With DFT-LDA, we obtain for Al3Ga4As7 in C2 (C2 configuration, 48% heteroatomic pairs) an energy relative to the C2 order with 62% unlike pairs of -0.804 meV/atom.